We ran PBEsol on CuNi4Pt5(110) surface in P4/mmm (7.6-Å-thick slab) and found that its electron work function is 5.39 eV.
We ran PBEsol on NiPdCoFe(110) surface in P4mm (5.4-Å-thick slab) and found that its electron work function is 4.79 eV.
When the (001) surface of MgYGe in I4/mmm (7.6 Å film) is calculated with PBEsol, the electron work function is 2.89 eV.
When the (110) surface of Ti5Co4Al in P4/mmm (4.1 Å film) is calculated with r2SCAN (remark: doubtful), the electron work function is 4.15 eV.
When super-Cmcm InSb(110) surface (4.3-Å-thick slab) is calculated with r²SCAN+rVV10 (remark: doubtful: the cells may differ in a second way, such as a distortion that only some of them made, so their differences needn't come from the stated change), the electron work function is 4.79 eV. Measurements on InSb (F-43m) find a work function of 4.75 eV (single crystal, (110) face, n-type).
When Y5AsSb4(100) surface in I4/mmm (8.6-Å-thick slab) is calculated with PBEsol, the electron work function is 3.94 eV.
When Pt2GeSn(100) surface in Pmmn (11.9-Å-thick slab) is calculated with BLYP, the electron work function is 4.30 eV.
When a (11-20)-cut slab of GaPt2Mg4Ge (approximately 11 Å thick, indexed in the ordered unit cell, with Ag on the outermost Mg sites) is calculated with PBEsol, the electron work function is 4.74 eV.
When AlInPd2Ba(100) surface in P4/nmm (9.1-Å-thick slab) is calculated with mBEEF, the electron work function is 3.38 eV.
We ran r2SCAN on a (110) film of Pt3Ag7 (about 9 Å thick ({111} on the underlying cubic axes), with Au for the outermost Ag) and found that its electron work function is 5.28 eV.
We ran HISS on TaCaBa2O6(010) surface in C2/m (11.9-Å-thick slab) and found that its electron work function is 6.75 eV.
We ran r2SCAN on RhMoTaTi(110) surface in F-43m (8.8-Å-thick slab) and found that its electron work function is 4.58 eV.
We ran SG4 on SnNiRhLaSb(100) surface in P4/nmm (6.6-Å-thick slab) and found that its electron work function is 3.83 eV.
We ran HSEsol on a (110) film of Pd3Te (about 14 Å thick, with Zr for the outermost Pd) (remark: doubtful: the cells may differ in a second way, such as a distortion that only some of them made, so their differences needn't come from the stated change) and found that its electron work function is 4.77 eV.
We ran HISS on NiCr4V5(101) surface in P4/mmm (5.7-Å-thick slab) and found that its electron work function is 3.60 eV.
We ran AM05 on AgPt2B(110) surface in P2_1/m (12.5-Å-thick slab) and found that its electron work function is 4.88 eV.
We ran r2SCAN on the (110) surface of TiTaIn2 in P4/mmm (6.2 Å film) and found that its electron work function is 4.21 eV.
When GaZnZr4(101) surface in P4/mcc (6.1-Å-thick slab) is calculated with r²SCAN+SOC, the electron work function is 3.62 eV.
When the (100) surface of WPt2Ni in I4/mmm (5.7 Å film) is calculated with LDA, the electron work function is 5.26 eV.
We ran r²SCAN+rVV10 on Cu3La2Si(10-10) surface in P6_3/mmc (9.5-Å-thick slab) and found that its electron work function is 2.52 eV.
When InPtCe(10-10) surface in P-62m (6.5-Å-thick slab) is calculated with HSE06, the electron work function is 2.89 eV.
We ran r2SCAN on InAu4Sc5(101) surface in P4/mmm (9.9-Å-thick slab) and found that its electron work function is 3.76 eV.
When a (010)-cut slab of Co2IrW (t_film ≈ 9 Å, surface ∥ parent {10-10}_hex, Rh replacing the outermost Ir) is calculated with r2SCAN (remark: doubtful), the electron work function is 4.84 eV.
When a (100) film of Sc2Ni6Si (about 8 Å thick (on the ordered crystal's own axes)) is calculated with HSEsol, the electron work function is 3.93 eV.
When vanadium substituting for molybdenum (next to 4 S and 2 Te) in a sheet of Mo2S3Te (site fraction 1/12) is calculated with PBEsol (remark: doubtful), the electron work function is 5.91 eV.
When Hg3Yb(10-10) surface in P6_3/mmc (11.2-Å-thick slab) is calculated with mBEEF, the electron work function is 3.42 eV.
We ran r2SCAN on a (100) film of MgRh2Zn2 (about 14 Å thick (on the ordered crystal's own axes)) and found that its electron work function is 4.29 eV.
We ran HSE06 on Ni3Ru4(001) surface in C2/m (7.6-Å-thick slab) and found that its electron work function is 4.88 eV.
When Ga2In4Sr3(010) surface in C2/m (7.3-Å-thick slab) is calculated with HSE06, the electron work function is 3.47 eV.
We ran HSE06 on the (100) surface of Zr2PtSi2Ge in Pmn21 (8.1 Å film) and found that its electron work function is 4.13 eV.
When a (110)-cut slab of AuSn (thickness ≈ 15 Å, Al substituted for the outermost Sn) is calculated with HSE06, the electron work function is 4.70 eV.
When Ga2La5(001) surface in C2/c (8.7-Å-thick slab) is calculated with r2SCAN (remark: doubtful: the cells may differ in a second way, such as a distortion that only some of them made, so their differences needn't come from the stated change), the electron work function is 2.77 eV.